Task: estimate the HSE06 result for TeO$_2$ (P$\bar{4}$2$_1$m).
Answer: calculated energy band gap 4.18 eV
In experiments on TeO2 (α, P41212), the optical gap is 3.75 eV.

Task: estimate the r2SCAN, static, by perturbation theory result for Li$_2$B$_3$N$_3$Br$_2$ (P321).
Answer: static Kurtz–Perry effective NLO coefficient d$_{KP}$ 3.36 pm/V and static SHG d$_{max}$ (parallel polarizations) 4.87 pm/V

Task: estimate the r2SCAN with independent particles and optB86b-vdW's gap result for GeTe (Imm2).
Answer: independent-particle electronic dielectric constant 43.51 and spread of the absorption onset energy E$_{onset}$ between polarisations 0.13 eV
As measured, GeTe (R3m) has an electronic permittivity of 36 (295 K).

Task: estimate the r2SCAN result for Zr$_5$Pb$_3$P (zirconium lead phosphide) (P6$_3$/mcm).
Answer: E$_f$ -0.72 eV/atom

Task: estimate the r2SCAN result for InNbS$_2$ (indium niobium sulfide) (P6$_3$/mmc).
Answer: magnetization M 0.00 μ_B/atom

Q: What does r2SCAN+rVV10 give for CsHf2Se3F3 (P-3)?
A: The lowest optical phonon frequency is 14 cm⁻¹ and the ω$_{max}$(Γ) with LO–TO splitting is 581 cm⁻¹.

Q: What does rev-vdW-DF2 give for RbNbOI4 (C2)?
A: The volumetric mass density is 4.95 g/cm^3 and the E$_{compound}$ − E$_{competing}$ phases is 14 meV per atom.

Q: What does optB86b-vdW give for ZnWO2Cl4 (I-4m2)?
A: The volume is 22.1 Å^3/atom.

Q: What does HSE06 give for NaAuI$_2$ (sodium gold iodide) (R$\bar{3}$m)?
A: The magnetization M is 0.00 μ_B/atom.

Q: What does r2SCAN give for RuAs$_2$O$_6$ (P$\bar{3}$1m)?
A: The static k value is 10.7.

Q: What does r2SCAN+rVV10 give for SnBrF (Pna21)?
A: The E$_f$ is -1.65 eV/atom.

Q: What does vdW-DF-cx give for LiRhH (lithium rhodium hydride) (P4/mmm)?
A: The volume is 9.7 Å^3/atom.

Q: What does r2SCAN give for intermetallic HfCoSn (P$\bar{6}$2m)?
A: The E$_f$ is -0.38 eV/atom.

Task: estimate the r2SCAN+rVV10 result for HfHCl (R$\bar{3}$m).
Answer: E$_f$ -1.13 eV/atom

Q: What does r2SCAN+rVV10 give for ZrAs2 (Pnma)?
A: The width of the photon-energy interval showing hyperbolic behaviour is 0.00 eV, the metric chroma (C*) is 1, the CIELAB lightness is 76, the a* (redness/greenness) is 0.00, the yellowness (b*) is -1 and the smallest principal plasma frequency ħω_p is 1.20 eV.

Q: What does r2SCAN give for NaCu$_2$ZnS$_3$ (sodium copper zinc sulfide) (R3m)?
A: The volumetric mass density is 4.13 g/cm^3, the E$_{compound}$ − E$_{competing}$ phases is 48 meV per atom, the atomisation energy per atom is 3.43 eV/atom and the DOS at the Fermi level is 0.45 per eV per atom.

Q: What does PBEsol give for intermetallic Zr$_2$Ni$_2$In (P4/mbm)?
A: The volume is 16.7 Å^3/atom.

Q: What does LDA give for Cs2TiMoN4 (F-43m)?
A: The volumetric mass density is 4.96 g/cm^3.

Q: What does r2SCAN give for Tl$_3$SbO$_3$ (P6$_3$)?
A: The volumetric mass density is 7.23 g/cm^3 and the atomisation energy per atom is 3.42 eV/atom.

Q: What does BEEF-vdW give for Heusler MgNi$_2$Sb (compare: mixture)?
A: The formation energy calculated with the BEEF-vdW functional is -0.218 eV/atom, the Bayesian error estimate for the energy of formation (BEEF-vdW) is 0.112 eV/atom, the spread of ΔE = E − E(competing-phase mixture) is 86 meV per atom and the ensemble probability of stability against decomposition into its competing phases is 25 %.

Task: estimate the r2SCAN, for the best-conducting or the mean polarisation result for intermetallic LiInSn$_4$ (P4/mmm).
Answer: energy ħω_pl of the lowest plasma resonance (highest-conductivity or mean polarisation) 12.93 eV

Q: What does r2SCAN give for intermetallic HfBi$_2$ (I4/mcm)?
A: The magnetization M is 0.00 μ_B/atom.

Task: estimate the r2SCAN+rVV10 result for Ag$_2$HgSiTe$_4$ (P$\bar{4}$2m).
Answer: volumetric mass density 6.38 g/cm^3, E$_{compound}$ − E$_{competing}$ phases 33 meV per atom and atomisation energy per atom 2.81 eV/atom

Task: estimate the r2SCAN result for LiCu2Si (Fm-3m).
Answer: volumetric mass density 5.81 g/cm^3, atomisation energy per atom 3.72 eV/atom and DOS at the Fermi level 0.216 per eV per atom